a-In–Ga–Zn–O with cation ratio In:Ga:Zn = 2:1:1, O atom (bonded to 2 In and 2 Zn; 3.46 Å from the defect) at an O vacancy (charge 0; the missing O was bonded to 4 In; nearest metals In at 1.9 Å, In at 2.2 Å, In at 2.6 Å, In at 2.7 Å and Zn at 3.2 Å) by r2SCAN meta-GGA (remark: such values missed their lab check; a learned potential made the glass) => quadrupole coupling C_Q of ¹⁷O 2.04 MHz, field-gradient asymmetry η 0.37
amorphous In-Zn oxide (In:Zn = 1:3), O atom (bonded to 2 In and 2 Zn; 2.69 Å from the defect) at interstitial H (charge -1; as H on metal; nearest metals Zn at 1.7 Å, Zn at 1.8 Å, Zn at 2.5 Å, Zn at 2.6 Å and Zn at 3.0 Å) by LAK on r2SCAN geometries (remark: such values missed their lab check; a learned potential made the glass; usually not the lowest form at this charge; includes a lasting rearrangement of the glass) => quadrupole coupling C_Q of ¹⁷O 0.94 MHz
a-In–Ga–Zn–O with cation ratio In:Ga:Zn = 5:1:6, O atom (bonded to 2 In and 2 Zn at 1.94 to 2.23 Å), defect-free, quenched sample 4 by LAK on r2SCAN geometries (remark: such values missed their lab check; a learned potential made the glass) => quadrupole coupling C_Q of ¹⁷O 1.62 MHz
amorphous In-Ga oxide (In:Ga = 1:1), O atom (bonded to 3 In and 1 Ga at 1.87 to 2.41 Å), defect-free, quenched sample 4 by r2SCAN meta-GGA (remark: such values missed their lab check; a learned potential made the glass) => quadrupole coupling C_Q of ¹⁷O 3.16 MHz, field-gradient asymmetry η 0.32